First-principles data

Formula; Space group; System; Method; Remark; Result
cubic intermetallic Pt₃Rh; Pm3̄m, No. 221; P = 4 GPa; DFT-PBEsol; -; cell volume per atom 14.5 Å^3/atom
LaTi2InC; P4/mmm; -; DFT-HSE06; doubtful: the cells may be in different spin or electronic states, so their differences needn't come from the stated change; N(E) within ~0.2 eV of EF 0.415 states/eV per atom